DFT results

B$_{4}$C (boron carbide) [Cm, #8], oxygen at an interstitial site by the study of a defect (r²SCAN, against HSE06's band edges) => E$_{form}$ (mid-gap Fermi level, growth conditions favoring the defect) 2.54 eV, interstitial formation energy at mid-gap (elemental reference) -1.78 eV
TeSO$_{4}$ [Cc, #9], bismuth-for-tellurium substitution by the study of a defect (r²SCAN, against HSE06's band edges, with one trapped carrier's self-interaction removed) => E$_{form}$ (mid-gap Fermi level, growth conditions favoring the defect) 0.73 eV
CaFe2O4-type strontium yttrium oxide, rubidium-for-strontium substitution by the study of a defect (r²SCAN, against HSE06's band edges, with one trapped carrier's self-interaction removed) => E$_{form}$ (mid-gap Fermi level, growth conditions favoring the defect) -0.07 eV
Ga$_{2}$SnO$_{4}$ [Ama2, #40], vacant oxygen site by the study of a defect (r²SCAN, against HSE06's band edges) => E$_{form}$ (mid-gap Fermi level, growth conditions favoring the defect) 0.81 eV
MgZnTe2 [P-4m2], Bi on Te's site by the study of a defect (r²SCAN+rVV10, against HSE06's band edges) => E$_{form}$ (mid-gap Fermi level, growth conditions favoring the defect) 1.22 eV
MgCdSi$_{2}$As$_{4}$ [I-4, #82], copper-for-magnesium substitution by the study of a defect (r²SCAN, against HSE06's band edges, with one trapped carrier's self-interaction removed) => E$_{form}$ (mid-gap Fermi level, growth conditions favoring the defect) 0.23 eV, formation energy of the defect on its preferred site (Fermi level at midgap, most favourable chemical potentials) 0.23 eV
ScAl3N4 [Amm2], Zn on Al's site by the study of a defect (r²SCAN, against HSE06's band edges) => E$_{form}$ (mid-gap Fermi level, growth conditions favoring the defect) 1.27 eV
Cu$_{2}$ZnGeTe$_{3}$S [Cm, #8], nickel at an interstitial site by the study of a defect (r²SCAN+rVV10, against HSE06's band edges) => E$_{form}$ (mid-gap Fermi level, growth conditions favoring the defect) 1.68 eV, interstitial formation energy at mid-gap (elemental reference) 1.15 eV
LaYO$_{2}$(O$_{2}$) [Cm, #8], magnesium-for-yttrium substitution by the study of a defect (r²SCAN, against HSE06's band edges, with one trapped carrier's self-interaction removed) => E$_{form}$ (mid-gap Fermi level, growth conditions favoring the defect) 0.36 eV
Ca$_{7}$SnN$_{6}$ [Ibam, #72], molybdenum-for-tin substitution by the study of a defect (r²SCAN, against HSE06's band edges, with one trapped carrier's self-interaction removed) => E$_{form}$ (mid-gap Fermi level, growth conditions favoring the defect) -0.96 eV
AlTaO$_{4}$ (aluminum tantalate) [C2/m, #12], zirconium-for-tantalum substitution by the study of a defect (r²SCAN, against HSE06's band edges, with one trapped carrier's self-interaction removed) => E$_{form}$ (mid-gap Fermi level, growth conditions favoring the defect) 0.83 eV
bromellite (beryllium oxide), beryllium self-interstitial by the study of a defect (r²SCAN, against HSE06's band edges) => E$_{form}$ (mid-gap Fermi level, growth conditions favoring the defect) 4.73 eV, interstitial formation energy at mid-gap (elemental reference) 4.73 eV